| Crystal | Symmetry | Theory | Reflectivity for light of wavelength 450 nm [%] | Reflectivity for light of wavelength 550 nm [%] | Reflectivity for light of wavelength 633 nm [%] | Reflectivity for light of wavelength 650 nm [%] |
|---|---|---|---|---|---|---|
| Ca5Y3S8 | R-3m | DFT-r2SCAN | 7 | 3 | 16 | 26 |